crystal  symmetry  system  functional  remark  result
(0001)-oriented β-Si$_{3}$N$_{4}$ with 6.0 NH$_{2}$ and 6.0 NH surface species per nm²  -  band of the N-H stretch of weakly hydrogen-bonded NH bonded to two Si (one mode per cell) at the reacting site after the step N-MoF5* + NH3 → N-MoF4(NH2)* + HF (earlier: MoF6 binds at N-H and loses F as HF; one surface proton had also moved), 1.5 nm² surface cell  rev-vdW-DF2  not checked against measurements; the product may have lower forms  IR band intensity per simulation cell (electric field along the surface normal) 7.3 km/mol
monoclinic (P21/c) Hf0.5Zr0.5O2 with In on 12.5% of the cation sites and Ta on 12.5% of the cation sites  -  stress-free, one quasi-random Hf12Zr12In4Ta4O64 cell  GGA-PBEsol  -  orientationally averaged static dielectric constant, clamped cell 20.2; lowest principal static dielectric constant at constant strain 16.4; intermediate principal static dielectric constant at constant strain 21.3; highest principal static k value at fixed strain 22.9
In-Ga-Zn oxide (amorphous, 3:2:1 metal atomic ratio)  -  In atom (neighbours O at 2.00, 2.09, 2.15, 2.17 and 2.20 Å; nearest metal Ga at 2.82 Å), sample 1, generated by quenching, no defect introduced  HSE06 ΔSCF on r²SCAN geometries  not checked against measurements; a learned potential made the glass  In 3d BE shift vs. mean In BE of the defect-free film 0.08 eV
the reaction Ru(EtCp)(dmpd)* → Ru(cyclo[C(CHCH3)CHCHCHCH])(dmpd)* + H* on Ru(0001) precovered with 7.5 O per nm²  -  1.59 nm² cell, dmpd: 2,4-dimethylpentadienyl  RPBE//rev-vdW-DF2  the barrier may be too high, as the path starts above the reactants' lowest state; any barrier to entering the layer is left out  E$_{TS}$ − E(gas-phase reactant) 1.55 eV
cubic trimolybdenum silicide  Pm$\bar{3}$n, cubic  (210) facet, outer planes as cut: Mo/Si/Mo/Mo4Si at depths of 0.0/0.5/1.1/1.6 Å  RPBE//rev-vdW-DF2  not checked against measurements  work function Φ 3.90 eV
elementary step CH$_{3}$OH* + F* → CH$_{3}$O* + HF* on Ir(111)  -  -  harmonic transition-state theory on RPBE//rev-vdW-DF2  -  log10 of the backward rate constant in site⁻¹ s⁻¹ at 300 °C and unit coverages 12.7
the aqueous cleavage of the Ga-N bond of GaCl2(H2O)-NH2 (a cluster model of GaN) by acid hydrolysis with H3O⁺  -  3 further explicit waters, etchant at 1 mol/L, hydrolysis  r²SCAN-D4/SMD//B3LYP-D4  this method missed its lab check; the change with temperature is unreliable; the metal has fewer neighbors than in many solids, so may react far more easily than its film; the metal may hold too few waters; ωB97M-V's barriers on metals are below measured ones  lg(k/s⁻¹) per bond from Eyring theory at 80 °C and c(etchant) = 1 mol/L 2.9; lg(k/s⁻¹) per bond from Eyring theory at 160 °C and c(etchant) = 1 mol/L 3.0
OH-terminated amorphous Al$_{2}$O$_{3}$ (7.2 OH nm⁻²)  -  reaction O-[C4H12NSi]* + MoO2Cl2 → O-MoOCl2(O[C4H12NSi])* at a full inhibitor layer of bis(dimethylamino)dimethylsilane (bound by SiMe2(NMe2)2 + H* → SiC4H12N* + C2H7N; 1.8 per nm²), 10 Pa gas pressure, 1.11 nm² cell  transition-state theory on r²SCAN+rVV10  not checked against measurements; one patch of a glass that a learned potential made; the product can fall back, so it assumes a further step that takes 1 s; the slab has a lower form; with estimated vibrations  log₁₀ of the net reaction rate per surface site (s⁻¹) at 250 °C, side reactions ignored -7.6; log₁₀ of the net reaction rate per surface site (s⁻¹) at 400 °C, side reactions ignored -6.1; log₁₀ of the net reaction rate per surface site (s⁻¹) at 550 °C, side reactions ignored -7.5
the Σ73 (830)[001] symmetric tilt grain boundary in fcc Al  -  -  RPBE  the same calculation in r2SCAN missed its lab check  grain boundary energy 0.511 J/m2
N-precovered Mo(110) (7.1 N per nm²) with adsorbed MoCl  -  supercell area of 1.12 nm²  rev-vdW-DF2  -  shortest molybdenum-molybdenum bond from adsorbate to surface 2.67 Å; molybdenum–chlorine bond length in the adsorbate 2.27 Å
melt-quenched amorphous InGaZnO$_{4}$ (quench rate 270 K/ps)  -  O atom (bonded to 2 Ga and 1 Zn; 2.85 Å from the defect) at interstitial H (charge +1; as a hydroxyl; nearest metals Ga at 2.4 Å, Zn at 2.6 Å, Ga at 2.6 Å, In at 2.7 Å and In at 2.7 Å)  r2SCAN meta-GGA  such values missed their lab check; a learned potential made the glass  C_Q(¹⁷O) 4.54 MHz; electric-field-gradient (EFG) asymmetry η 0.83
the reaction CH2CHCH2* → CH2CCH2* + H* on Si-terminated NiSi2(111)  -  -  harmonic transition-state theory on r²SCAN+rVV10//rev-vdW-DF2  the same calculation in rev-vdW-DF2 missed its lab check on barriers  log10 k$_{f}$(200 °C) in s⁻¹ 2.2; log10 k$_{f}$(300 °C) in s⁻¹ 4.2; log10 k$_{f}$(400 °C) in s⁻¹ 5.6; log10 of the backward rate constant in site⁻¹ s⁻¹ at 300 °C and unit coverages 3.3
F interstitial in amorphous In-Zn-O (In:Zn = 2:1)  -  charge -1, as a fluoride ion, with F bonded to In at 2.10 Å, Zn at 2.22 Å, In at 2.47 Å  r2SCAN meta-GGA  a learned potential made the glass  wavenumber of the highest harmonic normal mode of the defect in a frozen host 418 cm⁻¹; q$_{Bader}$ of that F -0.81 e
an isolated pair of neutral O and Y atoms  -  lowest electronic state found, relative to the separate atoms  scalar-relativistic MP2  not checked against measurements  pair potential V(r) at r = 0.7 Å 220.8 eV; pair potential V(r) at r = 0.8 Å 125.5 eV; pair potential V(r) at r = 0.9 Å 70.13 eV; pair potential V(r) at r = 1 Å 38.38 eV; pair potential V(r) at r = 1.1 Å 19.88 eV; pair potential V(r) at r = 1.2 Å 8.743 eV
cubic OsAl  Pm$\bar{3}$m, cubic  C bound to the Os vacancy, 2 Al and 3 Os around the carbon atom  r2SCAN meta-GGA  rough, from a coarse k-mesh  defect relaxation volume 6.6 Å^3
first transition state in the aqueous cleavage of the Si-O bond of Si(OH)2F-OSi(OH)3 (a cluster model of SiO2) by water (helped by ethylenediamine)  -  3 further explicit waters, etchant at 1 mol/L, associative path; at this point: Si-O forms and H transfer  B3LYP-D4/C-PCM  -  distance between the central Si and the leaving O 1.659 Å; magnitude of the imaginary wavenumber 618 cm⁻¹; d(Si–O) of the forming bond 1.945 Å; bond angle between the attacking and departing groups 88 °
HF adsorbed at the bare (001) facet of anatase-phase TiO$_{2}$  -  coverage 0.78 per nm², reacted: split into F (on Ti) and H (on O), 1 F-H bond opened  r²SCAN+rVV10  the real surface's reconstruction is left out  QTAIM net charge on the adsorbate's original atoms -0.02 e; vacuum level shift upon adsorption 0.44 eV
wurtzite zinc oxide  -  Ti at the Zn position ($\mathrm{Ti_{Zn}}$), energetically preferred configuration in each charge state  DD-r²SCAN  not checked against measurements  relaxation volume in charge state +2 with the Fermi level at the valence band maximum 7.5 Å^3; relaxation volume ΔV$_{rel}$ of the +2 charge state, Fermi energy at the conduction band edge 12.4 Å^3; slope of defect formation energy vs. (001) biaxial tensile strain, charge state +2, Fermi level at VBM -113 meV/%; formation energy change per unit tensile strain under [100] uniaxial stress, q = +2, E$_{F}$ at the valence band maximum -31 meV/%
the reaction NH2* → NH* + H* on Al/Ir-terminated IrAl(110)  -  -  harmonic transition-state theory on r²SCAN+rVV10//rev-vdW-DF2  the same calculation in rev-vdW-DF2 missed its lab check on barriers  log10 k$_{f}$(200 °C) in s⁻¹ 4.2; log10 k$_{f}$(300 °C) in s⁻¹ 5.8; log10 k$_{f}$(400 °C) in s⁻¹ 6.9; log10 of the backward rate constant in site⁻¹ s⁻¹ at 300 °C and unit coverages 1.7
cubic tantalum  Im$\bar{3}$m, cubic  Zr substitutional ($\mathrm{Zr_{Ta}}$)  RPBE  the same calculation in PBEsol missed its lab check  defect relaxation volume 4.0 Å^3; rate of change of formation energy with (110) in-plane biaxial tensile strain -46 meV/%; ∂E$_{form}$/∂ε for [100] uniaxial loading with free lateral relaxation, tensile strain positive -11 meV/%
monoclinic hafnium oxide  -  N at the O position ($\mathrm{N_{O}}$), charge +2, spin 1/2, on the O site with 3 Hf at a mean 2.08 Å, about C1 symmetry, nucleus: O with 1 N at 1.39 Å and 3 Hf at 2.26 to 2.28 Å, 1.39 Å from the atom with the most spin  PBEsol on HSE06 geometries  -  isotropic hyperfine interaction with the oxygen-17 nucleus -6.61 MHz; anisotropic part b of the ¹⁷O hyperfine interaction (A∥ = a$_{iso}$ + 2b) -22.4 MHz; C$_{Q}$(¹⁷O) -10.8 MHz; local spin population from Voronoi analysis 0.129 electrons
In-Ga-Zn oxide (amorphous, 2:2:1 metal atomic ratio)  -  Ga atom (bonded to 4 O at 1.83 to 1.90 Å), sample 8, generated by quenching, no defect introduced  r²SCAN with semicore states  such values missed their lab check; a learned potential made the glass  ⁷¹Ga quadrupolar coupling constant C_Q -14.8 MHz
gaseous CaCl⁻  -  singlet, anion of: calcium monochloride  ωB97X-D3(BJ)  -  calcium–chlorine distance 2.530 Å
elementary step SiHOCH$_{3}$(ad) → CH$_{3}$O(ad) + SiH(ad) on HfSi(210) terminated by Si atoms (axis order b < c < a)  -  -  rev-vdW-DF2  this method missed its lab check  E$_{a}$ from the adsorbed reactant 0.41 eV